Simulation summary

compound	space group	system	experimental value	method	electron affinity [eV]
zinc-blende aluminum arsenide	F-43m, cubic	(1 1 0) face, 6.0 Å film	AlAs (F-43m): electron affinity = 3.5 eV (300 K)	PBE+D3	5.08
wurtzite indium antimonide	-	(11-20) face, 9.4 Å film	InSb (F-43m): electron affinity = 4.59 eV (300 K)	PBE	3.81
In3Al2GaSe4Te2	-	2D sheet	-	PBEsol	4.02
CaCdS2O8	Amm2	(010) surface, 6.9 Å film	-	PBEsol	3.76